Computed values

Q: What does LAK on r2SCAN geometries give for the 24 Zn atoms in amorphous ternary oxide containing indium and zinc in a mole ratio of 2 to 1 (quenched, defect-free, sample ID 8) (remark: such values missed their lab check; a learned potential made the glass)?
A: The mean size of the quadrupole coupling C_Q of ⁶⁷Zn (over all) is 20.4 MHz, the mean size of the quadrupole coupling C_Q of ⁶⁷Zn (over the 19 bonded to 4 O) is 20.9 MHz and the mean size of the quadrupole coupling C_Q of ⁶⁷Zn (over the 5 bonded to 5 O) is 18.3 MHz.

Task: estimate the harmonic transition-state theory on RPBE//rev-vdW-DF2 result for the reaction Ni(iPr-dad)2* → Ni(iPr-dad)* + iPr-dad* on Ni/Si-terminated NiSi(111) precovered with 0.6 iPr-dad per nm² (1.54 nm² cell, iPr-dad: 1,4-diisopropyl-1,4-diazabutadiene) (remark: the layer rearranges into a higher form than its reference, and a lower one may exist; DFT didn't follow the whole path; may be too fast, as any rise to the separated fragments isn't counted; the reactant is unbound in this method, so this means little).
Answer: log10 of the forward rate constant in s⁻¹ (200 °C) 6.2, log10 of the forward rate constant in s⁻¹ (300 °C) 7.4 and log10 of the forward rate constant in s⁻¹ (400 °C) 8.3

Q: What does HSE06 + a hydrogenic model with r2SCAN's band mass give for an I_As center in cubic ordered In0.75Al0.25As (space group P-43m) (ordered alloy) (remark: spin-orbit coupling matters here, and is left out)?
A: The transition level above valence band (+2/+1) is 1.02 eV, the transition level below conduction band (+2/+1) is 0.02 eV, the transition level above valence band (+1/0) is 1.04 eV and the transition level below conduction band (+1/0) is 0.00 eV.

Task: estimate the ωB97M-V/SMD//B3LYP-D4 result for the neutral hydrolysis of the B–O bond of the borosilicate glass model cluster B(OH)2–OSi(OH)3 in water (6 additional explicit water molecules, pure water, associative mechanism) (remark: this method missed its lab check).
Answer: Gibbs energy of the reactant complex relative to the separated reactants (25 °C) 6.1 kJ/mol, Gibbs energy of the first transition state relative to the separated reactants (B-O forms, 25 °C) 35.1 kJ/mol, Gibbs energy of the first intermediate relative to the separated reactants (adduct, 25 °C) 27.2 kJ/mol, Gibbs energy of the second intermediate relative to the separated reactants (adduct, 25 °C) 32.5 kJ/mol, Gibbs energy of the third transition state relative to the separated reactants (H transfer, 25 °C) 41.6 kJ/mol and Gibbs energy of the third intermediate relative to the separated reactants (adduct, 25 °C) 39.7 kJ/mol

Q: What does r²SCAN give for a near-interface V_O for SiO2 on polar 4H-SiC faces, model 3 (2.7 Å into the amorphous SiO2 from interface 1, the Si face, (0001), of 4H-SiC against SiO2, at a site bonded to 2 Si, Fermi level at the VBM of 4H-SiC, against O2 molecules) (remark: one site in one model; not checked against measurements)?
A: The formation energy (charge +2) is 4.95 eV, the formation energy (charge +1) is 5.62 eV and the formation energy (charge 0) is 5.40 eV.

Q: What does HSE06 on r2SCAN geometries give for an O atom (bonded to 2 In, 1 Ga and 1 Zn; 2.91 Å from the defect) at an O vacancy holding one H (charge -1; as H on metal; the missing O was bonded to 1 In, 1 Ga and 1 Zn; nearest metals Zn at 1.7 Å, In at 1.9 Å, Ga at 2.3 Å, Ga at 2.6 Å and Ga at 3.1 Å) in amorphous InGaZnO4 (remark: such values missed their lab check; a learned potential made the glass; it may ionize in a larger cell; metals trap two of the electrons, and in HSE06 such forms are almost never as stable as charge +1)?
A: The quadrupole coupling C_Q of ¹⁷O is -1.67 MHz.

Task: estimate the r2SCAN-D4/SMD//B3LYP-D4 result for the aqueous cleavage of the Si-O bond of Si(OH)3-OH by HF2⁻ (6 further explicit waters, etchant at 1 mol/L, an alternative to the lowest path found, associative path) (remark: this method missed its lab check).
Answer: Gibbs energy barrier at 25 °C (largest rise from the reactants or any minimum reached first) 56.8 kJ/mol

Q: What does r²SCAN give for Cl-doped Au Σ5 (210)[001] symmetric tilt grain boundary (fcc) (Au-site substitution at the site of greatest compression, GB area per solute 0.76 nm²) (remark: this method missed its lab check)?
A: The segregation energy from a substitutional site in bulk Au (negative if bound) is -0.06 eV.

Q: What does r2SCAN ΔSCF give for the Al_Zr-Ta_Hf associate in ordered Hf0.5Zr0.5O2 (space group Pc) (polar orthorhombic phase, Hf and Zr in alternate (001) planes, charge 0, atom: Ta with 7 O at 1.93 to 2.25 Å, part of the defect) (remark: such values missed their lab check, which had only other elements; the frozen core may make Ta's shifts 10 to 20% too large)?
A: The core-level Ta 4f binding-energy shift (relative to Ta on Hf's site at charge +1) is -0.34 eV, the initial-state part of the Ta 4f shift (relative to Ta on Hf's site at charge +1) is -0.35 eV and the final-state (screening) part of the Ta 4f shift (relative to Ta on Hf's site at charge +1) is 0.01 eV.

Q: What does transition-state theory on HSE06-D3(BJ)//r2SCAN+rVV10 give for the reaction O-H* + O-La(OH)2* → (O)2La(OH)* + H2O (condensation; following O-H* + LaCp3 → O-La(C5H5)2* + CpH and then O-La(C5H5)2* + H2O → O-La(C5H5)(OH)* + CpH and then O-La(C5H5)(OH)* + H2O → O-La(OH)2* + CpH; the grafted La is bonded to one O and two OH of the surface) on hydroxylated α-Al2O3(0001), with 15.3 bridging OH per nm² (1.37 nm² cell) (remark: not checked against measurements; the products lie above the transition state)?
A: The log10 of the rate constant of crossing the barrier in s⁻¹ (100 °C) is 5.0, the log10 of the rate constant of crossing the barrier in s⁻¹ (200 °C) is 6.6, the log10 of the rate constant of crossing the barrier in s⁻¹ (300 °C) is 7.6 and the log10 of the rate constant of crossing the barrier in s⁻¹ (400 °C) is 8.3.

Task: estimate the HSE result for polar o-Hf0.75Zr0.25O2 with 3.12% of the cations replaced by Ca and 1.56% of the O sites left vacant as compensation (zero stress, single Hf23Zr8CaO63 SQS, single domain, axis 1 ∥ long axis, axis 3 ∥ P (fluorite reference)) (remark: not checked against measurements).
Answer: elastic constant C44 91 GPa, elastic constant C55 81 GPa and elastic constant C66 120 GPa

Task: estimate the r²SCAN result for Au on B's site in NbB2 (space group P6/mmm) (remark: not checked against measurements; the ideal crystal is unstable in this method).
Answer: solution energy (against bulk Au and bulk B) 4.23 eV